Calculated properties

We ran PBEsol on the (100) Nb₃V surface (Pmma, #51) (9.6 Å thin film) and found that its mean distance to the nearest neighbour is 2.622 Å, its distance between the film's outermost nuclei is 7.855 Å and its shortest distance between two atoms is 2.410 Å. When the (10-10) surface of wurtzite CdTe (P63mc) (16.2 Å film) is calculated with LDA, the ionization potential is 5.50 eV. Experimentally, CdTe (F-43m) has an ionisation energy of 5.78 eV. When Ga on the Si site (next to 2 Al, 2 Si and 8 Ti) in AlSi₃Ti₄ (I4/mmm, #139) (1 in every 12 substituted) is calculated with PBEsol, the density of states within about 0.4 eV of the Fermi level is 0.636 states/eV per atom. We ran PBE on 2H-AgGaO2 (P63/mmc) and found that its calculated widest gap near the Fermi level is 0.589 eV and its calculated gap between filled and empty levels is 0.589 eV. In experiments on AgGaO2 (α, R-3m), the band gap is 2.4 eV. We ran PET-OMat-S (machine-learned potential) on a neutral B vacancy in MoB4 (Immm) (40-atom cell, B-rich) and found that its formation energy is 2.24 eV. We ran PBE on the (110) surface of L10 FePd (P4/mmm) (5.7 Å film) and found that its density of states within about 0.2 eV of the Fermi level is 1.002 states/eV per atom, its spin polarisation near the Fermi level is -72.40 % and its largest spin moment on one atom is 3.170 μB. We ran r²SCAN on Bi₃PSb₄Sr₄ (I4mm, #107) (remark: doubtful: the cell and its end members may not have kept one structure) and found that its energy of mixing from SrSbP and SrSbBi in the P4/nmm structure is 25.75 meV/atom. When a neutral Sn vacancy (site 2 of 2) in SnO2 (Cmmm) (under -2.4% of biaxial strain in the (110) plane, 24-atom cell) is calculated with LDA, the net spin moment of the cell is 3.926 μB and the largest spin moment on one atom is 0.405 μB. When the (110) rock salt SeSn surface (6.3 Å thin film) is calculated with r²SCAN, the mean distance to the nearest neighbour is 2.918 Å, the distance between the film's outermost nuclei is 4.081 Å and the shortest distance between two atoms is 2.888 Å. When TiSi3C4 (P3m1) is calculated with GLLB-SC (remark: doubtful), the hole mass (harmonic mean over directions) is 0.895 m_e. We ran PBE on C substituting for N (next to 4 Nb and 2 Ta) in TaNbN2 (Pmm2) (25% C) and found that its density of states within about 0.4 eV of the Fermi level is 0.330 states/eV per atom. We ran PBE0@PBE on the (001) B1 AgCl surface (5.5 Å thin film) and found that its electron affinity is 3.72 eV. Experiment gives AgCl (Fm-3m) an electron affinity of 3 eV. When a (001)-oriented slab of CoFe (parent-cubic {110} orientation, thickness of about 8 Å, with replacement of the outermost iron by manganese) is calculated with PBEsol (remark: doubtful), the density of states within about 0.2 eV of the Fermi level is 1.783 states/eV per atom. We ran PBE on the (112̄0) FeNiSe₂ surface (P3̄m1, #164) (5.4 Å thin film) (remark: doubtful) and found that its calculated band gap is 0.00 eV. When Na₂NiO₂ (C2/m, #12) is calculated with r²SCAN, the lattice constant a is 5.349 Å, the lattice constant b is 9.451 Å and the lattice constant c is 2.827 Å. When a two-dimensional structure of BiSbTe₃ is calculated with PBE (remark: doubtful), the electron affinity is 4.45 eV.